hydroxyl-covered monoclinic HfO$_{2}$($\bar{1}$11) with OH densities of 2.3 nm⁻² (terminal) and 2.3 nm⁻² (bridging), surface Hf atom (bonded to 6 O, and to N of the adsorbate; 1.5 Å below the adsorbate-free surface's top heavy atom) beside the adsorbed product of the step O-H* + O-Zr(NMe2)3* → (O)2Zr(NMe2)2* + HNMe2 (earlier: Zr(NMe2)4 binds at O-H and loses NMe2 as HNMe2), coverage 0.76 per nm² | HSE06 ΔSCF on r²SCAN+rVV10 geometries (remark: its lab check passed, but had no case like this; its calibration, in a metal, may not carry over; the product may have lower forms; less sure for a transition metal in a compound) | E$_{B}$(Hf 4f7/2) (adsorbate-free surface E$_{vac}$ = 0, calibrated to one experimental line) 21.24 eV